First-principles data

Calculations on Li3Al2 (R-3m) with anisotropic Eliashberg theory in r²SCAN yield an anisotropic Eliashberg Tc (r2SCAN) of 0.0 K.